{"formula": "substrate-free brookite-type TiO2 film ((210) orientation, 4 cation layers)", "case": "planes indexed using lattice constants 9.2, 5.4, 5.1 Å, after adsorption of 4 HF on each face of the 73 Å² cell", "xc": "r2SCAN+rVV10", "remark": "not checked against measurements", "mean bond length in cation layer 1 (counted from the surface, mean of both faces) [Å]": 1.929, "mean bond length in cation layer 2 (counted from the surface, mean of both faces) [Å]": 1.943}